DFT results

crystal & case & method & remark & quadrupole interaction constant C_Q of the ⁷¹Ga nucleus [MHz] & asymmetry parameter of the nuclear quadrupole interaction \\
\hline
underdense amorphous InGaZnO4 of density 4.75 g/cm³ & Ga atom (neighbours O at 1.83, 1.88 and 1.93 Å; H at 1.53 Å; nearest metal In at 2.99 Å; 1.53 Å from the defect) at an O vacancy holding two H (charge 0; as two H on metals; the missing O was bonded to 1 In, 1 Ga and 1 Zn; nearest metals Ga at 2.0 Å, Zn at 2.2 Å, In at 2.2 Å, Ga at 3.0 Å and Zn at 3.7 Å) & LAK on r2SCAN geometries & such values missed their lab check; a learned potential made the glass & -30.8 & 0.29 \\